First-principles data

| Crystal | Space group | System | Method | Remark | Result |
|---|---|---|---|---|---|
| a-InGaZnO4 model prepared by cooling at 270 K/ps | - | O atom (bonded to 2 In and 1 Ga; 3.28 Å from the defect) at an O vacancy holding two H (charge 0; as two H on metals; the missing O was bonded to 2 Ga and 1 Zn; nearest metals Zn at 1.8 Å, Ga at 2.0 Å, Ga at 2.2 Å, In at 3.6 Å and Zn at 3.7 Å) | LAK on r2SCAN geometries | such values missed their lab check; a learned potential made the glass; includes a lasting rearrangement of the glass | electric quadrupole coupling constant C_Q of the O-17 nucleus 3.70 MHz |
| gas-phase dissociation GaH2(OEt) → GaH(OEt) + H | - | - | r2SCAN-D4//ωB97X-D3(BJ) | not checked against measurements | energy required to break the bond at T = 0 K 3.24 eV |
| Σ11 (113) symmetric tilt grain boundary about the [1-10] axis in fluorite CoSi2, with Mn substituting for Si | - | areal solute density 1.07 atoms/nm² | DFT-PBEsol | - | m_Mn, magnetic moment of the Mn solute 3.21 μ_B |
| wurtzite GaN | P63mc | interstitial Mg, charge +2, no free-carrier scattering, 1e20 defects/cm³, averaged over directions | PBEsol (partly with r2SCAN force constants) + T-matrix and Boltzmann transport | the same calculation in r2SCAN missed its lab check on dopants that give free carriers; the defect's scattering is probably a little low | κ_L at 200 K 184 W m-1 K-1; κ_L at 400 K 86.2 W m-1 K-1; κ_L at 600 K 59.0 W m-1 K-1 |
| gas-phase reaction AlMe2(NEtMe) → AlMe2(NHMe) + C2H4 | - | - | transition-state theory on ωB97M(2)//ωB97M-V | not checked against measurements | log10 of the high-pressure-limit unimolecular rate constant k∞ in s⁻¹ at 200 °C -19.4; log10 of the high-pressure-limit unimolecular rate constant k∞ in s⁻¹ at 300 °C -13.6; log10 of the high-pressure-limit unimolecular rate constant k∞ in s⁻¹ at 400 °C -9.5 |
| β-Ga2O3 | C2/m | Te dopant on an O site, charge 0, on the O site with 3 Ga at 1.84 to 1.94 Å, atom: Ga with 3 O at 1.82 to 1.85 Å and 1 Te at 2.43 Å, 2.4 Å from the defect | DFT (r2SCAN) | - | ground-state q_Bader(Ga) 1.68 e; Ga Bader charge variation ΔQ with respect to the perfect lattice -0.23 e |
| wurtzite ZnO | - | Mg dopant on a Zn site, charge 0, C3v symmetry, local vibrational mode: the 2nd highest of 2, in a phonon gap | DFT (r2SCAN) | - | kinetic energy distribution (KED) fraction for the Mg atom in the defect 0.37; normalized kinetic energy distribution (KED) weight in the mode for a neighboring O atom 1.97 Å away from the defect's Mg 0.12; modal KE fraction (nearby Zn, higher value of 2) 0.09; normalised kinetic energy distribution (KED) weight of the Zn atom contributing less to the mode out of 2 nearby 0.09; inclination to the c axis of the motion of the magnesium atom in the defect 1 ° |
| gaseous [MoBr5]2 | - | - | ωB97M-V//PBE0-D3(BJ) | a ground state's spin is unsure | energy of the BS singlet above the triplet 0.4 kJ mol⁻¹ |
| clean W(110) | - | reaction MoOF4 → MoF4* + O*, 10 Pa gas pressure, 1.13 nm² cell | transition-state theory on rev-vdW-DF2//r2SCAN+rVV10 | this method missed its lab check on sticking probabilities; a higher saddle may lie on the way; the adsorbed molecule has a nearly broken bond | lg(k/s⁻¹) for the reaction starting from the adsorbed state, 250 °C 12.5 |
| 7 at.% F-doped silica glass (SiOF) modeled as Si36F8O68 | - | reaction Si-F + NH3 → Si-NH2 + HF of one molecule with one Si-F bond, at one 1.58 Å bond picked for a low transition state, with the attacked Si bonded to F at 1.58, O at 1.60, O at 1.61 and O at 1.62 Å, and the leaving F to Si at 1.58 Å, the 1st of 2 such, with the molecule beside it, before it reacts | r2SCAN+rVV10 | the glass is a bond-switching model | Bader atomic charge Q of the attacked silicon centre 3.27 e; Bader charge q(F) of the leaving atom -0.86 e; Bader charge on the N atom of the molecule -1.32 e; QTAIM charge of the transferred H atom 0.45 e |
| gas-phase electron-impact dissociative ionization PtS + e⁻ → Pt⁺ + S + 2e⁻ | - | - | r2SCAN-D4//ωB97X-D3(BJ) | not checked against measurements; includes a large, rough spin-orbit shift | 0 K thermochemical threshold energy 13.69 eV |
| (0001)-oriented α-Al2O3 with a bare surface | - | band of the C-H stretch of CH3 bonded to Si (one mode per cell) at the reacting site after the step SiMe3(NMe2) → SiMe3* + NMe2*, 1.4 nm² surface cell | DFT-PBEsol | not checked against measurements; the product may have lower forms | infrared band strength per cell for out-of-plane polarisation 0.0 km/mol |
| a-InGaZnO (In:Ga:Zn = 3:1:1) | - | O atom (bonded to 1 In, 1 Ga and 1 Zn; 3.16 Å from the defect) at an O vacancy (charge 0; the missing O was bonded to 2 In and 2 Zn; nearest metals In at 1.7 Å, Zn at 2.1 Å, In at 2.2 Å, Zn at 2.6 Å and Ga at 3.2 Å) | DFT (r2SCAN) | not checked against measurements; a learned potential made the glass; with the core hole its sign may differ | initial-state contribution to the O 1s binding energy shift from the average over O atoms in the defect-free film 0.21 eV; O 1s binding energy shift in the initial-state approximation, relative to the same atom without the defect 0.08 eV |
| gas-phase ligand-exchange reaction InCl3 + SiH3N(CH3)2 → In(N(CH3)2)Cl2 + SiH3Cl | - | - | collision-limit rate theory on PBE0-D3(BJ)//ωB97X-D3(BJ) | not checked against measurements; no saddle was found, and the real rate may be far lower; the pair may be trapped as a complex | log10 rate constant (upper bound, cm3 molecule-1 s-1, 100 °C, high-P limit) -16.3; log10 rate constant (upper bound, cm3 molecule-1 s-1, 200 °C, high-P limit) -15.0; log10 rate constant (upper bound, cm3 molecule-1 s-1, 300 °C, high-P limit) -14.1; log10 rate constant (upper bound, cm3 molecule-1 s-1, 400 °C, high-P limit) -13.5 |
| Si(110) with adsorbed H covering the rest of the surface | - | band of the Ge-H stretch of GeH3 bonded to Ge (one mode per cell) at the reacting site before the step GeH3* → GeH* + H2(g) (at two bonded surface atoms (Ge-GeH3 and Ge-H)), 1.3 nm² surface cell | r2SCAN+rVV10 | - | average length of the stretching bonds 1.524 angstrom; longitudinal interatomic force constant (Cartesian IFC) of the bond 16.1 eV/Å² |
| gaseous ZnC15H28N2Si, the monomer of Zn2(C14H25N2Si)2(Me)2 (C14H25N2Si has SMILES CC(C)C(C)(C)[Si](C)(C)[N-]Cc1ccccn1) | - | from the crystal with space group P21/c, 2 formula units per primitive cell | rev-vdW-DF2 | - | permanent electric dipole moment (μ) 4.93 D |
| NbS | P-6m2 | - | TASK | not checked against measurements | A_FS (sum of spin-up and spin-down) 36.9 Å⁻²; ⟨v_F⟩ 6.52 ×10⁵ m/s; g(E_F), electronic density of states per atom at the Fermi level 0.604 states/(eV atom) |
| Rh + Ag system (two neutral atoms in free space) | - | lowest-lying state found, central collision (b = 0), energy in the centre-of-mass frame | scalar-relativistic Hartree-Fock | not checked against measurements | distance of closest approach r_0 at E = 1000 eV 0.700 angstrom; distance of closest approach r_0 at E = 3000 eV 0.502 angstrom |
| interstitial C at the asymmetric 35.4° grain boundary (1 -4 1)/(-11 -4 5) (Σ27) in bcc Mo | - | site ranked 1 of 67 from the most stable by a learned potential, 0.79 solute atoms per nm² | LAK + Landauer transport | the same calculation in r2SCAN missed its lab check on pure metals' clean boundaries; the solute changed the boundary's structure | added area-specific resistance vs. the undoped boundary 0.016 fΩ m²; RA product 1.01 fΩ m²; electron reflection coefficient R (mean), (1 -4 1) side incidence 54.8 %; electron reflection coefficient R (mean), (-11 -4 5) side incidence 53.9 %; specific Landauer conductance (per unit area) 0.5366 ×10¹⁵ S/m² |
| the gas-phase dissociation TeH(vinyl) → TeH + C2H3 | - | - | PBE0-D3(BJ)//ωB97X-D3(BJ) | not checked against measurements | energy required to break the bond at T = 0 K 2.57 eV |
| Ni(CH3N(CH3)CH2C(CH3)O) adsorbed on Ni-terminated δ-Ni2Si(100) (axes b < a < c) | - | - | optB88-vdW//rev-vdW-DF2 | the same calculation in rev-vdW-DF2 missed its lab check | formation energy (reference states: Ni(s), CH4(g), H2O(g), NH3(g), H2(g)) 3.25 eV |
| Ti | P6_3/mmc | intrinsic I_2 fault on the (0001) plane, biaxially stretched by 2% in the plane | PBEsol on r2SCAN geometries | not checked against measurements | fault energy per unit area 343 mJ/m² |
| Al3Zr | I4/mmm | Zr-on-Al antisite defect, Wyckoff position 4e (Al), D0_23 phase | r2SCAN + dilute-defect thermodynamics | not checked against measurements | low-temperature effective formation energy at exact stoichiometry 1.64 eV |
| clean Si(001)-2×1, with one Sn atom just under the site | - | reaction Si2H6(g) → Si2H5* + H* (dissociative adsorption) at the two atoms of one dimer (bare Si and bare Si), 2.36 nm² cell | r2SCAN+rVV10 | - | TS distance between the two Si atoms that become bonded 2.77 angstrom; TS distance between the H and Si atoms that become bonded 1.59 angstrom; TS bond length of the Si–H bond that is cleaved 1.75 angstrom; lower bound on the TS imaginary frequency 138 cm^-1 |
| non-crystalline In-Ga oxide of metal composition In:Ga = 3:1 | - | O atom (bonded to 4 In at 2.09 to 2.31 Å) (the lower in coupling of 2 such), quenched structure 1, no defects | r2SCAN with semicore states | such values missed their lab check; a learned potential made the glass | electric quadrupole coupling constant C_Q of the O-17 nucleus 2.16 MHz |
| Li-Sc co-doped wurtzite ZnO with 25% Li and 25% Sc on the cation sites | - | stress-free, Zn24Li12Sc12O48 SQS supercell, one configuration, monodomain | DFT-PBEsol | the same calculation in r2SCAN+rVV10 missed its lab check; uncertain, as one strain is very soft | piezoelectric modulus d33 106.6 pm/V; piezoelectric modulus d31 -43.3 pm/V; piezoelectric modulus d15 -5.7 pm/V |
| Mo((CH3)3CN)2(HN(CH3)2)(N(CH3)2)(NH2) adsorbed on Mo/N-terminated β-Mo2N(001) | - | - | rev-vdW-DF2 | this method missed its lab check; some starts fell apart, so it may be short-lived | formation energy relative to Mo(s), CH4(g), NH3(g) and H2(g) 4.75 eV |
| antipolar orthorhombic Pbca ZrO2 with 6.25% uncompensated O vacancies on the O sites | - | Zr32O60 supercell, zero stress | r2SCAN+rVV10 | - | average Bader charge of Zr 2.53 e; average Bader charge of O -1.35 e |
| NbIr | P4/mmm | - | TASK | not checked against measurements; the lattice has imaginary phonons at 295 K in one or more functionals | ρ₀λ product along a (constant mean free path approximation) 5.74 ×10⁻¹⁶ Ω m²; ρ₀λ product along c (constant mean free path approximation) 6.20 ×10⁻¹⁶ Ω m²; orientation-averaged ρ₀λ figure of merit in the constant-mean-free-path approximation 5.89 ×10⁻¹⁶ Ω m² |
| the reaction Ru(cymene)* → Ru(cyclo[C(CH(CH3)2)CHCHC(CH2)CHCH])* + H* on Ru(0001) | - | cymene: p-cymene | r2SCAN+rVV10//rev-vdW-DF2 | the same calculation in rev-vdW-DF2 missed its lab check | forward barrier E_a,fwd, referenced to the adsorbed reactant 0.86 eV |
| the gas-phase dissociation SnF4(NMe3)⁺ (in loosely held pieces) → SnF4⁺ + NMe3 | - | - | ωB97M-V//ωB97X-D3(BJ) | not checked against measurements | 0 K dissociation energy 6.53 eV |
| the aqueous reaction Br2 + Al(OH)2(SbH2)(H2O) → SbH2Br + AlBr(OH)2(H2O) | - | undissociated molecules at 1 mol/L in pure water, no explicit solvent | r2SCAN-D4/SMD//B3LYP-D4 | checked against only a few measurements | Δ_rG(25 °C) -311.6 kJ mol⁻¹ |